Computed values

formula & symmetry & method & remark & ΔH$_f$ [eV atom⁻¹] \\
\hline
carbon ditelluride & Pbcn & r2SCAN+D3(BJ) & - & 1.13 \\
Ir3PtCu2Al10 & Amm2 & PET-MAD-S 1.6 (machine-learned potential) & - & -0.60 \\
VZnGa & P63/mmc & GGA-PBEsol & - & -0.06 \\
Ti-Pb compound Ti$_5$Pb$_3$ & P6$_3$/mcm & HSE & doubtful: it includes the strain energy of another functional's geometry & -0.08 \\
beryllium mercury telluride Be$_4$HgTe$_5$ & I$\bar{4}$m2 & PET-OMat-S+D3(BJ) (machine-learned potential) & - & -0.24 \\
YPdGeSi & Cmcm & r2SCAN-L & doubtful: it includes the strain energy of another functional's geometry & -0.71 \\
Ca-In-Bi compound CaIn$_2$Bi & P4/mmm & HSE & - & -0.41 \\
BaBiSbB$_2$O$_7$ & R3 & HSE & - & -2.14 \\